compound & case & functional & shortest C–Ir bond length between adsorbate and surface [angstrom] & C–C bond distance in the adsorbate [angstrom] & d_C–H of the adsorbed species [angstrom] \\
\hline
CHC adsorbed on the Ir(111) surface precovered with 4.8 × 10^14 CH3C/cm² & lateral cell area: 1.03 nm² & rev-vdW-DF2 & 1.91 & 1.35 & 1.09 \\